DFT results

| Formula | Symmetry | Case | expt. | Method | Remark | Result |
|---|---|---|---|---|---|---|
| delafossite CoPdO2 | R-3m | (10-10)-oriented surface, 5.0 Å film | - | r2SCAN | - | DOS near EF (about ±0.2 eV) 0.553 states/eV per atom |
| phi-In2Ag | - | (101)-oriented surface, 13.4 Å film | - | PET-MAD-S 1.6 (machine-learned potential) | - | specific surface energy 0.56 J/m² |
| rock-salt AlAs | Fm-3m | - | AlAs (F-43m): longitudinal speed of sound 5.7 km/s (approximate, derived from GaAs/AlAs superlattice line frequencies with elastic model, along growth axis, Raman folded acoustic phonons); AlAs (sphalerite, F-43m): Debye temperature 417 K | PET-OMat-S (machine-learned potential) | - | polycrystalline P-wave velocity 5.279 km/s; shear sound speed (polycrystalline) 2.953 km/s; ΘD (elastic) 368.7 K |
| CSi3 | R3m | (11-20)-oriented surface, 5.1 Å film | - | PBE | - | work function φ 5.03 eV |
| In6TeSSe4 | Cm | ultrathin sheet, 2 layers | - | r2SCAN+D4 | - | calculated band gap 1.46 eV |
| lead tin oxide (PbSn2O3) | P21/m | (010)-oriented surface, 7.9 Å film | - | HSE06@PBE | - | calculated minimum direct energy gap 2.303 eV |
| AuBe | P213 | - | - | PBE+SOC | doubtful: it includes the strain energy of another functional's geometry | formation enthalpy -0.17 eV atom⁻¹ |
| theta-TaN | P-6m2 | (11-20) surface, 8.8 Å film | - | PBE | - | DOS near EF (about ±0.2 eV) 0.505 states/eV per atom |